With PBEsol on HSE06 geometries, we obtain for a Ca dopant on a Hf site next to a Nb dopant on a Hf site in baddeleyite-type HfO2 (charge -2, spin 1/2, about C1 symmetry, nucleus: Hf with 7 O at 2.04 to 2.24 Å, 3.59 Å from the atom with the most spin) (remark: hardly checked against measurements for such a metal; the isotropic part lacks core polarization) an isotropic ¹⁷⁷Hf hyperfine coupling a of 5.00 MHz and an axial ¹⁷⁷Hf hyperfine coupling b (A∥ = a + 2b) of 0.23 MHz.